Computed values

formula  space group  system  theory  result
CaIr2In2  I4/mmm  uniaxial [001] strain of +1%  DFT-r2SCAN  mean ε_trans -0.462 %
Mo3Co4Sn2  P-3m1  -  DFT-HSE06  density of states within about 0.2 eV of the Fermi energy 0.379 states/eV per atom; spin polarization near the Fermi level 32.15 %; largest on-site spin moment 1.858 Bohr magnetons